Calculated properties

Compound; Space group; Theory; Result
Ni₅RuRh₆; Cmmm; DFT-r2SCAN; volume 12.6 A^3/atom
Ba₅Ga₅Si; P-6m2; DFT-r2SCAN; ΔHf -0.50 eV/atom
NaPb₂YBr₈; P2/m; r2SCAN+rVV10; "zz component of the Na electric-field-gradient tensor in its principal axis system 0.174 ×10²¹ V/m²; η of the EFG at Na 0.81; modulus of the sodium nuclear quadrupole coupling e²Qq/h 0.438 MHz; highest-frequency Na NQR line 0.242 MHz; zz component of the Pb electric-field-gradient tensor in its principal axis system 6.78 ×10²¹ V/m²; η of the EFG at Pb 0.71"
KZnSbS₃; P2₁/m; r2SCAN+rVV10; "electron effective mass along b 0.29 m₀; me* at 6° from [101] 2.3 m₀; me* at 4° from [10−1] 12 m₀"
La₃CoRh; P2₁/m; DFT-r2SCAN; "μ0M 0.11 T; spin polarization ratio at the Fermi level 3 %"
CaRu2Si2; I4/mmm; DFT-r2SCAN; "NN Ru–Si separation 2.36 Å; NN Ca–Ru separation 3.19 Å"
PbMgMn₂F₈; Cmmm; r2SCAN+U; "number of electrons in occupied 2p states per F atom 5.7; DOS-weighted average of E − E_VBM over occupied F 2p states -4.06 eV"
ZrRh4In3; I4/mmm; DFT-r2SCAN; "Zr 4d projected DOS at the Fermi level (states/eV per Zr atom) 0.53; Rh 4d projected DOS at the Fermi level (states/eV per Rh atom) 0.43; In 5s projected DOS at the Fermi level (states/eV per In atom) 0.035; In 5p projected DOS at the Fermi level (states/eV per In atom) 0.23"
SrIn₄Se₇; Pmn2₁; r2SCAN+rVV10 shifted to the HSE06 gap; "calculated offset of the absorption onset above the band gap 0.16 eV; absorption threshold for vertical transitions at α = 10 μm⁻¹ 2.92 eV; direct optical absorption coefficient α at λ = 589 nm 0.00 per μm; ideal solar conversion efficiency of a 0.5 micron thick PV cell without phonon-assisted absorption 16.5 %"
AgPd₂AuF₈; P-1; r2SCAN+rVV10; "in-plane conduction-band effective mass 20 m₀; electron effective mass mn* (density of states) 15 m₀; conduction band effective density of states Nc at 300 K 1.5e+21 cm⁻³; energy separation to the next conduction band of the same spin 0.64 eV; mh* 4.6 m₀; hole eff. mass (in-plane) 5.5 m₀"
MnInF₃; Pm-3m; r2SCAN+U; "stiffness coefficient c11 120 GPa; stiffness coefficient c12 50.4 GPa; stiffness coefficient c44 21.9 GPa"
La2PH3; P-3m1; r2SCAN shifted to the HSE06 gap; "no(589 nm) 3.77; refractive index at 589 nm for light polarized along c 3.69"